Crystal; Symmetry; System; Functional; Energy relative to the unstrained cell [meV/atom]; Uniaxial stress, positive in tension [GPa]
beta-tin Si; I41/amd; -2.4% uniaxial strain along [110]; PET-OMAD-S (machine-learned potential); 4.725; -4.207